orthorhombic (ClO2)NbF6 (space group Pmmn) | r²SCAN+rVV10 | Bader volume averaged over Nb sites 8.5 Å3 | Bader volume averaged over Cl sites 9.9 Å3 | Bader volume averaged over O sites 15.8 Å3 | Bader volume averaged over F sites 15.4 Å3
monoclinic Gd5Po2O10Cl3 (space group C2/m) | r²SCAN | Bader volume averaged over Gd sites 14.9 Å3 | Bader volume averaged over Po sites 20.4 Å3 | Bader volume averaged over O sites 14.6 Å3 | Bader volume averaged over Cl sites 30.5 Å3
SrHg3 (space group P63/mmc) | r²SCAN | Bader volume averaged over Sr sites 19.7 Å3 | Bader volume averaged over Hg sites 29.8 Å3
Sc4MgAg (space group P4/mmm) | r²SCAN | Bader volume averaged over Sc sites 18.4 Å3 | Bader volume averaged over Mg sites 27.7 Å3 | Bader volume averaged over Ag sites 29.6 Å3
orthorhombic LaGd2Mg3Ir2Pt (space group Amm2) | r²SCAN | Bader volume averaged over La sites 22.1 Å3 | Bader volume averaged over Gd sites 18.6 Å3 | Bader volume averaged over Mg sites 7.1 Å3 | Bader volume averaged over Ir sites 35.8 Å3 | Bader volume averaged over Pt sites 41.5 Å3
Ba2AuGe (space group Cmcm) | r²SCAN | Bader volume averaged over Ba sites 31.1 Å3 | Bader volume averaged over Au sites 43.7 Å3 | Bader volume averaged over Ge sites 36.9 Å3
orthorhombic CaCu2O3 (space group Cmmm) | r²SCAN+U | Bader volume averaged over Ca sites 11.4 Å3 | Bader volume averaged over Cu sites 11.2 Å3 | Bader volume averaged over O sites 12.5 Å3
orthorhombic SrSi6 (space group Cmcm) | r²SCAN | Bader volume averaged over Sr sites 18.3 Å3 | Bader volume averaged over Si sites 19.4 Å3
orthorhombic Au5In3 (space group Cmmm) | r²SCAN | Bader volume averaged over Au sites 21.0 Å3 | Bader volume averaged over In sites 16.5 Å3
tetragonal YHfRu2 (space group P4/mmm) | r²SCAN | Bader volume averaged over Y sites 13.2 Å3 | Bader volume averaged over Hf sites 14.1 Å3 | Bader volume averaged over Ru sites 22.4 Å3
rhombohedral Y8CTe3S3 (space group R-3m) | r²SCAN+rVV10 | Bader volume averaged over Y sites 18.4 Å3 | Bader volume averaged over C sites 21.9 Å3 | Bader volume averaged over Te sites 41.0 Å3 | Bader volume averaged over S sites 29.7 Å3
Zr2InAl2 (space group P4/mbm) | r²SCAN | Bader volume averaged over Zr sites 17.5 Å3 | Bader volume averaged over In sites 26.4 Å3 | Bader volume averaged over Al sites 17.9 Å3
rhombohedral Mg2Zn7 (space group R-3m) | r²SCAN | Bader volume averaged over Mg sites 7.0 Å3 | Bader volume averaged over Zn sites 18.5 Å3
triclinic C20H18CdN2O10 (space group P-1) | r²SCAN+rVV10 | Bader volume averaged over N sites 14.1 Å3 | Bader volume averaged over H sites 4.5 Å3 | Bader volume averaged over Cd sites 14.8 Å3 | Bader volume averaged over C sites 9.3 Å3 | Bader volume averaged over O sites 17.6 Å3
monoclinic Ba2SbBr (space group C2/c) | r²SCAN+rVV10 | Bader volume averaged over Ba sites 31.2 Å3 | Bader volume averaged over Sb sites 59.3 Å3 | Bader volume averaged over Br sites 44.9 Å3
hexagonal LaIr3Al2 (space group P6/mmm) | r²SCAN | Bader volume averaged over La sites 20.4 Å3 | Bader volume averaged over Ir sites 24.7 Å3 | Bader volume averaged over Al sites 5.4 Å3